With rev-vdW-DF2//r²SCAN+rVV10, we obtain for the reaction Al(iBu)3 → AlC4H9* + C4H9* + C4H9* (in which further bonds part too; Al(iBu)3 = triisobutylaluminium) on bare Ru(0001) (1.57 nm² cell) (remark: not checked against measurements; other bonds change too) a reaction energy (from the separated reactants to the adsorbed products, with the surface annealed) of -3.48 eV. With scalar-relativistic Hartree-Fock, we obtain for the B–Te pair (neutral atoms, isolated) (lowest state found, impact parameter b = 0, vs. Ecm) (remark: not checked against measurements) a distance of closest approach (at 1 eV) of 1.582 Å, a distance of closest approach (at 3 eV) of 1.510 Å, a distance of closest approach (at 10 eV) of 1.357 Å, a distance of closest approach (at 30 eV) of 1.145 Å, a distance of closest approach (at 100 eV) of 0.859 Å and a distance of closest approach (at 300 eV) of 0.624 Å. Calculations on the transition state in the aqueous cleavage of the Ge-H bond of GeH2(GeH3)-H (a cluster model of germanium) by HF2⁻ (3 further explicit waters, etchant at 1 mol/L, direct path with no adduct; at this point: Ge-F forms, Ge-H breaks and H transfer) with B3LYP-D4/C-PCM yield a Ge-H distance (bond to the leaving group) of 1.944 Å, a magnitude of the imaginary frequency of 548 cm-1, a Ge-F distance (forming bond) of 1.974 Å and an angle between the forming bond and the bond to the leaving group of 176 degrees. Calculations on an O atom (bonded to 2 Ga and 1 Zn; 3.72 Å from the defect) at interstitial H (charge -1; as a hydroxyl; nearest metals Ga at 2.4 Å, Zn at 2.6 Å, In at 3.0 Å, Ga at 3.1 Å and Zn at 3.3 Å) in amorphous In-Ga-Zn-O (In:Ga:Zn = 1:3:2) with r²SCAN (remark: not checked against measurements; a learned potential made the glass; metals trap two of the electrons, and in HSE06 such forms are almost never as stable as charge +1; includes a lasting rearrangement of the glass; without the cell's charged background, about 0.2 eV higher per unit of positive charge; with the core hole its sign may differ) yield an initial-state O 1s binding-energy shift (relative to its element's mean in the defect-free film) of 0.44 eV and an initial-state O 1s binding-energy shift (relative to the same atom without the defect) of 0.22 eV. Calculations on a Sn(Ga)-Va(Ga) pair in indium gallium zinc oxide (P2/m) (Ga/Zn order: rows, net charge: -1, spin: 1/2, symmetry: ~C1) with PBEsol on HSE06 geometries (remark: this charge is never the stable one) yield a net spin on all the Ga atoms of -0.01 electrons, a net spin on all the In atoms of 0.00 electrons, a net spin on all the O atoms of 0.92 electrons, a net spin on all the Sn atoms of 0.00 electrons and a net spin on all the Zn atoms of 0.09 electrons. Calculations on CHOH(a) → HCO(a) + H(a) on the Si-terminated (111) face of NiSi₂ with RPBE//rev-vdW-DF2 yield an activation barrier from the adsorbed reactant of 0.40 eV. Calculations on the reaction Si-O + H2O → Si-OH + H-O of one molecule with one Si-O bond in amorphous Al2SiO5 (at one 1.6 Å bond picked as typical, with the attacked Si bonded to 4 O, and the leaving O to 2 Si at an angle of 137° to the bond) with r²SCAN+rVV10 (remark: a learned potential made the glass; other bonds change too) yield a zero-point correction to the energy of the molecule beside the bond before it reacts (relative to the free gas and the empty glass) of 0.12 eV. Calculations on a Cl atom (bonded to Zr; accepting an H bond from N; one of 4 alike) of intact adsorbed ZrCl4 on AlN(0001) with 75% NH₂ and 25% NH₃ on the top-layer Al sites (adsorption density 1.00 nm⁻²) with r²SCAN ΔSCF on r²SCAN+rVV10 geometries (remark: its lab check passed, but had no case like this; the slab has an unscreened polarization field; the slab's own field lowers the top's lines by roughly 0.55 eV against the substrate's) yield a core-level Cl 2p3/2 binding energy (from the vacuum level of the adsorbate-free surface, calibrated to one measured line) of 201.50 eV.